Simulation summary

Within HSE06 hybrid DFT, Ba on Hf's site next to Ta on Hf's site in monoclinic HfO2 in P21/c (charge -2, spin 1/2, about C1 symmetry, nucleus: Hf with 7 O at 2.04 to 2.24 Å, 4.02 Å from the atom with the most spin) (remark: hardly checked against measurements for such a metal; the isotropic part lacks core polarization) is found to have an isotropic ¹⁷⁷Hf hyperfine coupling a of 5.61 MHz and an axial ¹⁷⁷Hf hyperfine coupling b (A∥ = a + 2b) of 0.45 MHz.